Simulation summary

Q: What does HSE06 give for Ta₂Ti₃CN₄ (space group No. 187)?
A: The net magnetic moment μ is 0.36 Bohr magnetons per atom.

Q: What does r²SCAN give for chromium dioxide (space group No. 225) (same cell size and shape as WO₂)?
A: The net magnetic moment μ is 0.67 Bohr magnetons per atom.
Measurements on unstrained CrO2 (rutile, P42/mnm) find a saturation moment per atom of 0.67 μB (magnetization).